Cd3In2S6 (Cm); TASK; calculated energy difference ΔEg between the smallest direct and fundamental band gaps in TASK 0.00 eV
antifluorite Mg₂Ge; TASK; calculated energy difference ΔEg between the smallest direct and fundamental band gaps in TASK 1.87 eV
CsNbB₂O₆ (Pmn2₁); TASK; calculated energy difference ΔEg between the smallest direct and fundamental band gaps in TASK 0.13 eV
Y₃InS₆ (R3); TASK; calculated energy difference ΔEg between the smallest direct and fundamental band gaps in TASK 0.19 eV
Sr2Zn3As2O2 (I4/mmm); TASK; calculated energy difference ΔEg between the smallest direct and fundamental band gaps in TASK 0.05 eV
BaSr₂O₃ (P-3m1); TASK; calculated energy difference ΔEg between the smallest direct and fundamental band gaps in TASK 0.00 eV
Zn₂SnS₄ (I-42m); TASK; calculated energy difference ΔEg between the smallest direct and fundamental band gaps in TASK 0.00 eV
Mg2ZnP2 (P3m1); TASK; calculated energy difference ΔEg between the smallest direct and fundamental band gaps in TASK 0.50 eV